Simulation summary

Calculations on rhombohedral cesium germanium chloride with GLLB-SC yield a calculated minimum direct gap minus fundamental gap from GLLB-SC of 0.00 eV.